Calculated properties

r²SCAN run on TaPt₂S₃Se₃ [P3m1], neutral Oᵢ defect, 36-atom supercell finished: mean density of states in a window of roughly ±0.4 eV centred on E_F = 0.146 states/eV per atom
HISS run on LaCuO₃ [P2₁/c], (001) surface, film thickness 12.5 Å (remark: doubtful: it includes the strain energy of another functional's geometry) finished: surface energy = 0.9 J/m^2
PBEsol run on Ba₂Ca₂Ag₄Te₃SF₄ [I4mm] finished: E_form = -1.9 eV per atom
r²SCAN run on TiMo [Pm3̄m] finished: mean density of states in a window of roughly ±0.4 eV centred on E_F = 1.498 states/eV per atom, alloy formation energy referenced to the Im3̄m phases of molybdenum and titanium = -79.17 meV/atom
r²SCAN run on K₈Na₃Tl₁₃ [R3̄m], neutral V(K) defect (16-fold site), 24-atom host supercell, chemical potentials taken from the elemental phases finished: formation energy = 1.0 eV
GAM run on Ti₈C₃N₂ [C2/m], (110) surface, film thickness 10.2 Å finished: mean density of states in a window of roughly ±0.2 eV centred on E_F = 0.830 states/eV per atom
r²SCAN run on MgCdZn3Te5, (010) film, about 9 Å thick (on the ordered crystal's own axes) finished: theoretical direct gap E_g,dir = 2.396 eV
r²SCAN+D3(BJ)-ATM run on HfTaPd₆ [P6₃/mmc], neutral V(Hf) defect, 48-atom host supercell, chemical potentials taken from the elemental phases finished: formation energy = 2.4 eV
HSE06 run on Ti6N5 [C2/m] (remark: doubtful: it includes the strain energy of another functional's geometry) finished: E_form = -1.8 eV per atom
TM run on ferroelectric LiTaO₃ [R3c], Ga(Li) defect, 1/8 substitution (remark: doubtful: the moment doesn't fit the electron count, so bands are partly filled on this k-mesh) finished: total spin moment per cell = 0.694 μ_B, maximum atom-resolved spin moment = 0.093 μ_B
PBEsol+DMFT run on BaSr₂Mn₂Si₄O₁₄ [C2], neutral V(Si) defect (site 1 of 2), 46-atom supercell finished: maximum dynamically screened moment of a d shell in the paramagnetic state = 3.355 μ_B, maximum equal-time d-shell moment = 3.547 μ_B
PBEsol run on Ca₂AgIn₅ [I4/mmm], neutral V(In) defect (next to 4 Ca and 8 In), 32-atom supercell finished: mean density of states in a window of roughly ±0.4 eV centred on E_F = 0.504 states/eV per atom
vdW-DF2 run on Ag2S3 [Fdd2], (010) surface, 12.3 Å film finished: surface energy = 0.2 J/m^2
HSE06 run on LiBaBi [P6₃/mmc] finished: E_form = -1.0 eV per atom
HISS run on MgCdS2 [P-4m2], (100) surface, 6.1 Å film finished: theoretical direct gap E_g,dir = 3.653 eV
PBEsol run on Rb₅Au₃O₂ [Pbam], (100) surface, film thickness 7.3 Å finished: ionization potential = 2.7 eV
LDA run on Y₄AuCu₂Zn [R3̄m] finished: mean density of states in a window of roughly ±0.2 eV centred on E_F = 0.686 states/eV per atom
r²SCAN run on In₈P₃AsSb₄ [Pm], neutral As(Sb) defect (site 1 of 4), 32-atom supercell finished: mean radial displacement of the defect's first coordination shell (positive outward) = -0.115 Å, maximum atomic displacement in the host lattice = 0.143 Å
mBEEF run on SrY₄In₅ [P4/mmm], (101) surface, film thickness 11.1 Å (remark: doubtful) finished: mean density of states in a window of roughly ±0.2 eV centred on E_F = 0.755 states/eV per atom
r²SCAN run on RbKScSbTe₄ [P2/m] finished: electron effective mass = 0.24 m₀
rSCAN run on CdHg3Se4 [Pmn21], Te substituting for Se (site 1 of 3), 1 in 16 (remark: doubtful: it includes the strain energy of another functional's geometry) finished: substitutional energy = 0.2 eV
r²SCAN run on Sn2Ge2RuP4 [P1] finished: m_h* (harmonic average over directions) = 1.204 m₀, mixing enthalpy with respect to P1 Ge₄RuP₄ and P1 Sn₄RuP₄ = 38.98 meV/atom
optB88-vdW run on PtAgBi₂ [P3̄m1], (101̄0) surface, film thickness 3.8 Å finished: mean density of states in a window of roughly ±0.2 eV centred on E_F = 0.282 states/eV per atom
r²SCAN run on Cd₇S₆Se [R3m] finished: unit-cell edge length a = 4.181 Å, length of lattice vector c = 71.74 Å